Computed values

compound	symmetry	method	result
cubic Ag2Pd3S	#213	r2SCAN meta-GGA	average on-site force constant of Pd 96 N/m; average on-site force constant of Ag 74 N/m; average on-site force constant of S 209 N/m
NH4TcO4	I41/a	r²SCAN+rVV10	average on-site force constant of N 1062 N/m; average on-site force constant of H 266 N/m; average on-site force constant of Tc 1136 N/m; average on-site force constant of O 278 N/m
trigonal ZrHf2Ba3O9	#164	r2SCAN meta-GGA	average on-site force constant of Ba 96 N/m; average on-site force constant of Hf 361 N/m; average on-site force constant of Zr 348 N/m; average on-site force constant of O 164 N/m
cubic SnPdS	#198	r2SCAN meta-GGA	average on-site force constant of Pd 171 N/m; average on-site force constant of Sn 143 N/m; average on-site force constant of S 126 N/m
monoclinic Hf2Lu2O7	#12	r2SCAN meta-GGA	average on-site force constant of Lu 249 N/m; average on-site force constant of Hf 517 N/m; average on-site force constant of O 217 N/m
CsTmZnTe3	Cmcm	r²SCAN+rVV10	average on-site force constant of Cs 26 N/m; average on-site force constant of Tm 98 N/m; average on-site force constant of Zn 75 N/m; average on-site force constant of Te 89 N/m
monoclinic MnBaSi2S6	#15	r2SCAN meta-GGA	average on-site force constant of Ba 77 N/m; average on-site force constant of Mn 60 N/m; average on-site force constant of Si 282 N/m; average on-site force constant of S 142 N/m
tetragonal In2Se5	#87	r²SCAN+rVV10	average on-site force constant of In 131 N/m; average on-site force constant of Se 100 N/m
monoclinic MnSeO3	#14	r²SCAN+U	average on-site force constant of Mn 132 N/m; average on-site force constant of Se 554 N/m; average on-site force constant of O 223 N/m
rhombohedral BaCaSe2O8	#148	r2SCAN meta-GGA	average on-site force constant of Ba 65 N/m; average on-site force constant of Ca 120 N/m; average on-site force constant of Se 969 N/m; average on-site force constant of O 260 N/m
monoclinic CuTm2B4O10	#14	r2SCAN meta-GGA	average on-site force constant of Tm 259 N/m; average on-site force constant of Cu 229 N/m; average on-site force constant of B 478 N/m; average on-site force constant of O 349 N/m
Mo2C	Pnnm	r2SCAN meta-GGA	average on-site force constant of Mo 249 N/m; average on-site force constant of C 265 N/m